GeHfO$_8$TiZr (P2, No. 3) by MACE-MPA-0 (machine-learned potential) -> compression modulus 168 GPa
C$_2$Hf$_3$N (Immm, No. 71) by SevenNet-0 (machine-learned potential) -> compression modulus 251 GPa
BaSrTi2O6 (Fm-3m) by r2SCAN -> compression modulus 185 GPa
In$_4$S$_3$Te$_3$ (P1, No. 1) by SevenNet-0+D3(BJ) (machine-learned potential) -> compression modulus 26 GPa
Ge$_4$Pd$_3$Pt (Pm, No. 6) by SevenNet-0 (machine-learned potential) -> compression modulus 109 GPa
Al$_2$InO$_6$Sc (R3, No. 146) by PBEsol -> compression modulus 186 GPa
Ag$_4$BrI$_3$ (Pm$\bar{3}$m, No. 221) by vdW-DF2 -> compression modulus 32 GPa
InGaAlAs3 (P3m1) by MACE-MPA-0 (machine-learned potential) -> compression modulus 61 GPa
Ge$_4$Ni$_7$PdSi$_4$ (Pm, No. 6) by MACE-MPA-0 (machine-learned potential) -> compression modulus 144 GPa
N$_2$NbTa (C2, No. 5) by PET-OMAD-S (machine-learned potential) -> compression modulus 305 GPa
SnSi7 (P-43m) by PBE -> compression modulus 78 GPa
Hg3Zn3Se3TeS2 (P31m) by Stillinger-Weber (force field) -> compression modulus 65 GPa
Sb4SeS3I4 (Pm) by PET-MAD-S 1.6+D3(BJ) (machine-learned potential) -> compression modulus 21 GPa
AuInTe2 (P3m1) by PET-OMat-S (machine-learned potential) -> compression modulus 34 GPa
AsCaMg$_2$N (C2/m, No. 12) by PBE -> compression modulus 47 GPa
cubic CdCl$_3$Cs (Pm$\bar{3}$m, No. 221) by LDA -> compression modulus 44 GPa
Al$_2$In$_3$P$_5$ (Imm2, No. 44) by SevenNet-0 (machine-learned potential) -> compression modulus 66 GPa
FePd (R$\bar{3}$m, No. 166) by MEAM (force field) -> compression modulus 169 GPa
Al$_4$As$_6$GaIn$_2$P (Cm, No. 8) by GFN1-xTB (tight binding) -> compression modulus 64 GPa
CuAu-ordered GaInSb$_2$ by PBEsol -> compression modulus 47 GPa
In$_2$SSe (Pmn2$_1$, No. 31) by PBE -> compression modulus 18 GPa
GeMg$_6$SiSn (Imm2, No. 44) by PBEsol -> compression modulus 51 GPa
Al$_5$As$_5$GaP (Cm, No. 8) by PET-OMat-S (machine-learned potential) -> compression modulus 75 GPa
CsRbPdCl6 (F-43m) by PBEsol -> compression modulus 13 GPa